Computed values

| formula | symmetry | system | method | remark | result |
|---|---|---|---|---|---|
| La$_{4}$PdRh$_{3}$ | Cm, #8 | - | MACE-MPA-0 (machine-learned potential) | - | Voigt–Reuss–Hill shear modulus 18.40 GPa; Young's modulus (Voigt–Reuss–Hill average) 50.76 GPa; largest normal-mode wavenumber at the simulation cell's Brillouin-zone center 124.3 1/cm; energy relative to the composition-weighted average of LaRh and LaPd in their Cmcm forms -8.833 meV atom⁻¹; ν (Hill average) 0.379; isotropic aggregate V$_{P}$ 3.389 km/s |
| Ti2InN | R3m | (11-20) surface, 9.1 Å film | HISS | - | workfunction 3.46 eV |
| InAl$_{2}$NP$_{2}$ | Imm2, #44 | $\mathrm{Vac_{In}}^{0}$, 30-atom host supercell | HISS | - | calculated largest eigenvalue gap in the neighborhood of the Fermi level 1.135 eV; calculated E$_{gap}$ (HOMO-LUMO) 0.895 eV; total spin moment m$_{s}$ of the cell 1 μB; largest local magnetic moment (spin contribution) 0.392 μB |
| RhCu3Ga3 | P63/m | (0001) surface, 6.2 Å film | HSE | doubtful: it includes the strain energy of another functional's geometry | specific surface energy 1.04 J m⁻² |
| Sr$_{2}$RuCuO$_{6}$(100) slab | I4/m, #87 | film 10.5 angstroms in thickness | GGA-PBEsol | - | workfunction 5.10 eV |
| SrCuAs | P63/mmc | (11-20) surface, 4.2 Å film | GGA-PBEsol | - | specific surface energy 0.94 J m⁻² |
| Ta$_{3}$VFe$_{4}$P$_{4}$ | Pm, #6 | - | optB86b-vdW | doubtful: it includes the strain energy of another functional's geometry | heat of formation -0.87 eV/atom |
| WMo$_{9}$ | P4/mmm, #123 | $\mathrm{Ta_{W}}$, 1 in every 4 substituted | optPBE-vdW | - | average DOS within approximately ±0.4 eV of the Fermi level 0.634 states/eV per atom |
| Sc4AuGa3 | P4/mmm | - | SevenNet-l3i5 (machine-learned potential) | - | atomic volume 19.3 Å^3/atom |
| Nb$_{4}$CoP | P4/mcc, #124 | $\mathrm{Te_{P}}$, 1 in every 4 substituted | AM05 | doubtful: it includes the strain energy of another functional's geometry | substitutional energy 3.19 eV |
| NaLuSe$_{2}$(11-20) slab | R-3m, #166 | film 8.0 angstroms in thickness | HSE | - | valence band maximum below the vacuum level 5.57 eV |
| Hf$_{4}$GeSi | P4/mcc, #124 | - | r²SCAN | - | heat of formation -0.76 eV/atom |
| Be2Zn3Se5 | R3m | (11-20) surface, 7.7 Å film | sX-LDA | doubtful: it includes the strain energy of another functional's geometry | specific surface energy 0.46 J m⁻² |
| Nb$_{2}$S | P4/nmm, #129 | - | rVV10 | - | average DOS within approximately ±0.4 eV of the Fermi level 0.627 states/eV per atom |
| InVSe$_{2}$(11-20) slab | P-6m2, #187 | film 6.6 angstroms in thickness | HSE | - | workfunction 4.73 eV |
| Sr5Ge3 | I4/mcm | As substituting for Ge (9-fold site), 1 in 12 | N12 | - | average DOS within approximately ±0.4 eV of the Fermi level 0.502 states/eV per atom |
| B8 AlP | - | - | N12-SX | - | average DOS within approximately ±0.4 eV of the Fermi level 0.101 states/eV per atom |
| K2BaBiH | P2/m | Cs substituting for Ba, 1 in 6 | vdW-DF-cx | doubtful: it includes the strain energy of another functional's geometry | substitutional energy 0.83 eV |
| Y$_{2}$NiF$_{8}$(001) slab | C2/m, #12 | film 8.6 angstroms in thickness | HSEsol | - | largest local magnetic moment (spin contribution) 1.791 μB |
| LaFeAl11 | P-1 | neutral Al vacancy (next to 8 Al and 2 Fe), 26-atom cell, from the pure elements | r²SCAN+SOC | doubtful: it includes the strain energy of another functional's geometry | ΔE$_{f}$ 0.77 eV |
| Sc$_{4}$C$_{2}$Bi | R-3m, #166 | $\mathrm{Pb_{Bi}}$, 1 in every 4 substituted | N12 | - | average DOS within approximately ±0.4 eV of the Fermi level 0.612 states/eV per atom |
| ZrTe$_{3}$ | P2$_{1}$/m, #11 | $\mathrm{P_{Te}}$ (site 3 of 3), 1 in every 24 substituted | HSE06+D3(BJ) | - | average DOS within approximately ±0.4 eV of the Fermi level 0.233 states/eV per atom |
| ScTlGeBr₆ (11-20) | P312, No. 149 | 14.0 Å thick film | r²SCAN | - | specific surface energy 0.14 J m⁻² |
| BaYNO | Pca2$_{1}$, #29 | - | r²SCAN | - | heat of formation -2.23 eV/atom |